[r²SCAN+rVV10] a free-standing (001) film of 6 cation layers cut from monoclinic (P21/c) ZrO2, 2×1 cell, bare, doped with 1 Hf for Zr per 54 Å² cell, dopants in the second cation layer (remark: this method missed its lab check): segregation energy from the film's middle (negative if favorable) = -0.026 eV per Hf